Computed values

rhodium metal (Fm-3m, #225), C_i-F_Rh defect pair (F off-center), 108-site supercell, 3.75 Å apart, sharing no host neighbours, C beside 6 Rh, F beside 3 Rh by r2SCAN (remark: not checked against measurements; may include binding to the vacancy beside F) -> binding energy (positive for attraction) 0.279 eV